DFT results

| compound | symmetry | theory | unscreened Drude plasma frequency ħω_p [eV] | minimum unscreened plasma energy over polarizations [eV] | lowest volume plasmon energy E_p [eV] | localised surface plasmon Q factor (−ε_1/ε_2) for 633 nm light | opaque-surface solar absorptance α_sol [%] | luminous transmittance of a 10 nm thick film [%] |
|---|---|---|---|---|---|---|---|---|
| AlMg3 | Imm2 | DFT-r2SCAN | 7.67 | 7.51 | 12.11 | 2.4 | 11 | 18 |